Computed values

| Formula | System | Theory | Remark | Quadrupole coupling C_Q of ¹⁷O [MHz] |
|---|---|---|---|---|
| amorphous InGaZnO4 | O atom (bonded to 2 Ga and 1 Zn; 3.03 Å from the defect) at an O vacancy (charge 0; the missing O was bonded to 1 In, 2 Ga and 1 Zn; nearest metals Ga at 1.5 Å, Ga at 1.7 Å, Zn at 2.2 Å, In at 2.4 Å and Ga at 3.5 Å) | LAK on r2SCAN geometries | such values missed their lab check; a learned potential made the glass | 5.61 |